Computed values

| Formula | Space group | Case | Functional | Remark | Result |
|---|---|---|---|---|---|
| Ni<sub>4</sub>ZnO<sub>5</sub> | C2/m | - | r2SCAN+U and HSE06 | - | high-frequency dielectric constant 4.93; lattice contribution to the permittivity ε<sub>latt</sub> 8.44; refractive index (RI) 2.22; birefringence Δn 0.004; reflectance in the transparent region below the gap 0.144; electronic contribution to the polarizability 12.5 Å³ per formula unit |
| Zr2FePtSb2 | I-42d | hole-type charge carriers | HSE06 + SOC | - | Seebeck coefficient α for a doping density of 1e+18/cm³ at 900 K 804 uV/K; Seebeck coefficient α for a doping density of 1e+19/cm³ at 900 K 610 uV/K; Seebeck coefficient α for a doping density of 1e+20/cm³ at 900 K 412 uV/K; Seebeck coefficient α for a doping density of 1e+21/cm³ at 900 K 218 uV/K |
| Rb2ZnCl4 | Pnma | - | r2SCAN+rVV10 | without LO-TO splitting | ω<sub>max</sub>(Γ) 320 cm-1 |
| Pd<sub>4</sub>ZrHf<sub>2</sub>Sb<sub>4</sub> | I-42m | p-type conduction | r2SCAN + SOC | The undoped crystal's own electrons and holes change the coefficient by 10 μV/K or more up to 10¹⁹ per cm³ at 900 K, and the second set's often at heavier doping and lower temperature too. Those values hang on the gap, and on giving electrons and holes the same relaxation time. HSE06 gives these bands a gap of 0.93 eV | Seebeck coefficient α for a doping density of 1e+18/cm³ at 600 K 685 uV/K; Seebeck coefficient α for a doping density of 1e+19/cm³ at 600 K 494 uV/K; Seebeck coefficient α for a doping density of 1e+20/cm³ at 600 K 299 uV/K; Seebeck coefficient α for a doping density of 1e+21/cm³ at 600 K 120 uV/K |
| HgZn3Se4 | Pmn21 | - | r2SCAN+rVV10 | - | slope of ω(P) for the highest-energy phonon 6.3 cm-1/GPa; Grüneisen constant of the highest-frequency vibration 1.78; lowest Grüneisen parameter among modes from 50 cm-1 upward -0.6; bulk modulus B 64 GPa |
| Bi<sub>5</sub>LaO<sub>9</sub> | Cm | - | r2SCAN+rVV10 | has imaginary modes; without LO-TO splitting | ω<sub>max</sub>(Γ) 608 cm-1 |
| BaCoSe<sub>2</sub>O<sub>6</sub> | Pnma | - | r2SCAN+U | - | per-axis rms displacement of Ba atoms from equilibrium at 298 K 0.107 angstrom; per-axis rms displacement of Co atoms from equilibrium at 298 K 0.087 angstrom; per-axis rms displacement of Se atoms from equilibrium at 298 K 0.088 angstrom; per-axis rms displacement of O atoms from equilibrium at 298 K 0.117 angstrom |
| SrTi(PO4)2 | C2/c | - | r²SCAN | - | vibrational Helmholtz energy A<sub>vib</sub> at 50 K 89 meV atom⁻¹; vibrational Helmholtz energy A<sub>vib</sub> at 100 K 88 meV atom⁻¹; vibrational Helmholtz energy A<sub>vib</sub> at 200 K 80 meV atom⁻¹; vibrational Helmholtz energy A<sub>vib</sub> at 298 K 66 meV atom⁻¹; vibrational Helmholtz energy A<sub>vib</sub> at 600 K -9 meV atom⁻¹; vibrational Helmholtz energy A<sub>vib</sub> at 1000 K -161 meV atom⁻¹ |